Co(0001) (clean surface), reaction HfCl4 → HfCl3* + Cl* at a full inhibitor layer of (dimethylamino)trimethylsilane (bound by SiMe3(NMe2) → SiC5H14N* + ½ H2; 2.0 per nm²), less one molecule per cell,, in-plane cell area 1.47 nm²; r2SCAN+rVV10 (remark: not checked against measurements); ΔE_rxn (separated reactants → adsorbed products): -2.40 eV
ZrIn2 (I41/amd), r2SCAN structure; LAK + Boltzmann transport with a constant relaxation time (remark: the same calculation in r2SCAN missed its lab check on Hall coefficients for a constant mean free path; a component's sign depends on the scattering that is assumed); normal Hall coefficient at 295 K (low field along a, negative for n-type conduction): 2.69 ×10⁻¹⁰ m³/C; ordinary part of the weak-field Hall coefficient at 295 K for H//c (RH < 0 if electron-like): -1.71 ×10⁻¹⁰ m³/C; low-field ordinary Hall constant at 295 K, averaged over field directions (positive if hole-like): 1.22 ×10⁻¹⁰ m³/C